adsorbed layer of I atoms on Co(0001), lateral cell area: 0.85 nm² by rev-vdW-DF2 -> work function Φ at 8.2 nm⁻² 4.66 eV, q_Bader per adsorbate (average, 8.2 nm⁻²) -0.22 e
monoclinic HfO2, Ru substitutional on Hf (RuHf), charge -3, spin 1/2, about C1 symmetry, nucleus: Ru with 4 O at 2.02 to 2.13 Å and 1 Hf at 2.67 Å, part of the defect and with the most spin by DD-PBE0 on HSE06 geometries (remark: transition-metal guests' couplings missed their lab check; this charge is never the stable one; the orbital term is left out, and may be large) -> ¹⁰¹Ru isotropic hyperfine constant -158 MHz, ¹⁰¹Ru anisotropic hyperfine constant b (A∥ = a + 2b) -24.5 MHz
an isolated pair of neutral H and Na atoms, lowest electronic state found, head-on collision, by centre-of-mass energy by scalar-relativistic PBE0 (remark: not checked against measurements) -> minimum interatomic separation R_min in a collision at 1000 eV 0.0943 Å
the gas-phase reaction Si(NEtMe)(OMe)3 → Si(NHMe)(OMe)3 + C2H4 by CCSD(T)//PBE0-D3(BJ) (remark: not checked against measurements) -> ΔH‡_298K for a single step 286.3 kJ/mol
gas-phase ion-pair dissociation e⁻ + CrOCl4 → CrCl4⁺ + O⁻ + e⁻ by ωB97M-V//ωB97X-D3(BJ) (remark: not checked against measurements; spin-contaminated) -> thermodynamic threshold (T = 0 K) 10.96 eV
polar Pca2₁ orthorhombic ZrO2, pinned to the (001) surface mesh of the polar phase at +1% biaxial strain, own lowest-energy film orientation by DFT-r2SCAN (remark: not checked against measurements) -> energy relative to the polar orthorhombic Pca2_1 film -4.4 meV per formula unit
gaseous MoCl5(NHMe2)⁺, singlet, cation of: pentachloro(dimethylamine)molybdenum by ωB97M-V//ωB97X-D3(BJ) (remark: a ground state's spin is unsure) -> ΔE(singlet → triplet) excluding zero-point energy 0.08 eV
the reaction CH2C(CH2)NH2* → CH2C(CH2)NH* + H* on Ni-terminated δ-Ni2Si(100) (axes b < a < c) by r²SCAN+rVV10//rev-vdW-DF2 (remark: not checked against measurements) -> reaction energy with each species adsorbed separately 0.48 eV
H interstitial near the Al2O3/Al0.25Ga0.75N(0001) interface, a-Al2O3/Al0.25Ga0.75N(0001) (Ga face) interface 1, 1.2 Å into the a-Al2O3, 1 O bonded at q = +1, 1 Al bonded at q = -1 by DFT-r2SCAN (remark: one site in one model; one charge is only metastable; the H stays a proton, with its electrons on the stack's own atoms; the same calculation in HSE06 missed its lab check) -> defect transition level (+1/0) above EV of Al0.25Ga0.75N 3.25 eV
organosilicate glass (SiCOH) with 25% of its bridges as Si-CH2-Si (Si32C16O48H32 model), one Ne atom, at the bottleneck window of one cell, a ring made up of 8 Si, 2 C and 6 O, centered 2.15 Å from the nearest atom of the guest-free glass, shortest contact r(Ne···H) = 2.24 Å by r²SCAN+rVV10 (remark: not checked against measurements; the glass is a bond-switching model) -> overall permeation barrier along the optimal minimum-energy path (MEP) through the glass, referenced to the isolated gas species 0.30 eV, overall diffusion barrier along the optimal minimum-energy path (MEP) through the glass, referenced to the lowest-energy site 0.43 eV, ZPVE contribution to the permeation energy barrier 0.03 eV
cubic Y2O3, Ga substitutional on Y (GaY), at the 8a Wyckoff position with 6 O nearest neighbours, average distance 2.28 Å by DFT-r2SCAN (remark: this charge state isn't settled) -> QTAIM charge of the Ga atom with the defect in the +3 charge state 1.91 e, QTAIM charge of the Ga atom with the defect in the 0 charge state 1.95 e, QTAIM charge of the Ga atom with the defect in the -2 charge state 0.73 e
ionization of [HfF(OH)3(H2O)2] in water to its conjugate base [HfF(OH)4(H2O)]⁻ and H⁺ by PBE0-D3(BJ)/SMD//B3LYP-D4 with no outer waters and a literature proton hydration energy (remark: the same calculation in ωB97M-V/SMD missed its lab check; the method's mean absolute error on like measurements is 4.1 log units) -> pK_a at 25 °C 9.8
single Mo atom on freestanding 1H-WSe2 monolayer with an Se divacancy formed by removing the top and bottom Se atoms of one column by RPBE on r²SCAN+rVV10 geometries (remark: the same calculation in r2SCAN+rVV10 missed its lab check) -> depth of the deepest binding site below the free-atom energy (positive if bound) 2.91 eV, saddle-point energy for permeation relative to the free atom -0.76 eV, energy relative to an adatom on the pristine sheet at its deepest site -2.65 eV, energy at the top of the pass-through path measured from the adatom state on the pristine monolayer -0.51 eV
non-crystalline SiO2 with 4.1 surface OH groups per square nanometer, reaction O-H* + Ru(EtCp)2 → O-Ru(EtCp)* + EtCpH (Ru(EtCp)2 = bis(ethylcyclopentadienyl)ruthenium) at a full inhibitor layer of (3-aminopropyl)triethoxysilane (bound by APTES + H* → SiC7H18NO2* + C2H6O; 1.4 per nm²), less one molecule per cell,, slab cell with a surface area of 1.45 nm² by ωB97M-V//r²SCAN+rVV10 (remark: not checked against measurements; one patch of a glass that a learned potential made; the slab has a lower form) -> TS energy relative to separated reactants 1.46 eV, ETS − EIS, with the adsorbed state as initial state (IS) 2.76 eV, reaction energy from the separated reactants to the adsorbed products 0.45 eV, reaction energy from the separated reactants to the separated products 1.96 eV
beta-Si3N4, Zr substitutional on Si (ZrSi), isotropic average, with 1e20 neutral defects per cm³ by HSE06 (partly with r²SCAN force constants) + T-matrix and Boltzmann transport (remark: the same calculation in r2SCAN missed its lab check; may not be converged in the phonon mesh; this method makes the pure crystal's conductivity far too high) -> lattice contribution to the thermal conductivity at 200 K 90.5 W m⁻¹ K⁻¹, lattice contribution to the thermal conductivity at 400 K 55.4 W m⁻¹ K⁻¹, lattice contribution to the thermal conductivity at 600 K 41.3 W m⁻¹ K⁻¹
non-crystalline Al2O3 with 7.2 surface OH groups per square nanometer, reaction O-H* + MoO2Cl2 → O-MoO2Cl* + HCl at a full inhibitor layer of butylamine (bound by BuNH2 + OH* → C4H10N* + H2O; 3.6 per nm²), less one molecule per cell,, slab cell with a surface area of 1.11 nm² by HSE06-D3(BJ)//r²SCAN+rVV10 (remark: not checked against measurements; one patch of a glass that a learned potential made; the separated products may be too high; the slab has a lower form) -> reaction energy from the separated reactants to the separated products -0.63 eV